Computed values

Formula  System  Theory  Remark  Result
the aqueous equilibrium [Co(H2O)6]²⁺ + C3H3NS ⇌ [Co(C3H3NS)(H2O)5]²⁺ + H2O  ligand, in any protonation state: thiazole  ωB97M-V/SMD//B3LYP-D4 with no outer waters  this method missed its lab check; the method's mean absolute error on like measurements is 8.1 log units  decadic logarithm of the complexation constant at 25 °C 1.2; standard-state reaction Gibbs free energy (25 °C) -6.9 kJ mol⁻¹
reaction [Zn(H2O)6]²⁺ + H3SiO4⁻ ⇌ [Zn(H3SiO4)(H2O)5]⁺ + H2O in aqueous solution  ligand, in any protonation state: silicate  PBE0-D3(BJ)/SMD//B3LYP-D4 with 12 explicit outer waters  the same calculation in ωB97M-V/SMD missed its lab check; the method's mean absolute error on like measurements is 2.2 log units  decadic logarithm of the complexation constant at 25 °C 3.2
binding of C4H4O6²⁻ to [Cr(H2O)6]³⁺ in water to give [Cr(C4H4O6)(H2O)4]⁺ and 2 H2O  ligand, in any protonation state: L-tartrate  PBE0-D3(BJ)/SMD//B3LYP-D4 with no outer waters  the same calculation in ωB97M-V/SMD missed its lab check; the method's mean absolute error on like measurements is 8.8 log units  decadic logarithm of the complexation constant at 25 °C 23.3
binding of C2O4²⁻ to [Ce(H2O)8]³⁺ in water to give [Ce(C2O4)(H2O)6]⁺ and 2 H2O  ligand, in any protonation state: oxalate  r²SCAN-D4/SMD//B3LYP-D4 with 12 explicit outer waters  the same calculation in ωB97M-V/SMD missed its lab check; the method's mean absolute error on like measurements is 1.9 log units; Ce's f orbital was held fixed, which can move it by several kJ/mol  decadic logarithm of the complexation constant at 25 °C 6.8
complexation equilibrium [Zn(H2O)6]²⁺ + CH3S⁻ ⇌ [Zn(CH3S)(H2O)4]⁺ + 2 H2O in water  ligand, in any protonation state: methanethiolate  PBE0-D3(BJ)/SMD//B3LYP-D4 with no outer waters  the same calculation in ωB97M-V/SMD missed its lab check; the method's mean absolute error on like measurements is 8.8 log units  decadic logarithm of the complexation constant at 25 °C 17.2
aqueous-phase complex formation equilibrium [Au(H2O)4]³⁺ + C2H2N3⁻ ⇄ [Au(C2H3N3)(OH)(H2O)2]²⁺ + H2O  ligand, in any protonation state: 1,2,4-triazole  PBE0-D3(BJ)/SMD//B3LYP-D4 with 12 explicit outer waters  the same calculation in ωB97M-V/SMD missed its lab check; the method's mean absolute error on like measurements is 2.2 log units  decadic logarithm of the complexation constant at 25 °C 20.4
reaction [Au(H2O)2]⁺ + C2H4NO2⁻ ⇌ [Au(C2H4NO2)(H2O)] + H2O in water  ligand, in any protonation state: glycinate  ωB97M-V/SMD//B3LYP-D4 with 12 explicit outer waters plus a DLPNO-CCSD(T) correction found without them  the same calculation in ωB97M-V/SMD missed its lab check; the method's mean absolute error on like measurements is 2.3 log units  decadic logarithm of the complexation constant at 25 °C 12.4
reaction [Ga(H2O)6]³⁺ + C2H4N4 ⇌ [Ga(C2H4N4)(H2O)5]³⁺ + H2O in aqueous solution  ligand, in any protonation state: 3-amino-1,2,4-triazole  r²SCAN-D4/SMD//B3LYP-D4 with no outer waters  the same calculation in ωB97M-V/SMD missed its lab check; the method's mean absolute error on like measurements is 8.8 log units  decadic logarithm of the complexation constant at 25 °C 3.2
the aqueous equilibrium [Pt(H2O)4]²⁺ + C2H3O2⁻ ⇌ [Pt(C2H3O2)(H2O)3]⁺ + H2O  ligand, in any protonation state: acetate  r²SCAN-D4/SMD//B3LYP-D4 with no outer waters  the same calculation in ωB97M-V/SMD missed its lab check; the method's mean absolute error on like measurements is 8.8 log units  decadic logarithm of the complexation constant at 25 °C 18.0
aqueous equilibrium [HfCl(H2O)7]³⁺ + Cl⁻ ⇌ [HfCl2(H2O)5]²⁺ + 2 H2O  -  DLPNO-CCSD(T)/CBS//B3LYP-D4 plus ωB97M-V/SMD solvation with no outer waters  the same calculation in ωB97M-V/SMD missed its lab check; the method's mean absolute error on like measurements is 9.5 log units  decadic logarithm of the complexation constant at 25 °C 10.9
anation of [AuCl2(H2O)2]⁺ by Cl⁻ to yield [AuCl3(H2O)] and H2O in aqueous medium  -  ωB97M-V/C-PCM//B3LYP-D4 with no outer waters  the same calculation in ωB97M-V/SMD missed its lab check  decadic logarithm of the complexation constant at 25 °C 19.2
reaction [Zn(H2O)6]²⁺ + NO3⁻ ⇌ [Zn(NO3)(H2O)5]⁺ + H2O in aqueous solution  ligand, in any protonation state: nitrate  PBE0-D3(BJ)/SMD//B3LYP-D4 with no outer waters  the same calculation in ωB97M-V/SMD missed its lab check; the method's mean absolute error on like measurements is 8.8 log units  decadic logarithm of the complexation constant at 25 °C 0.3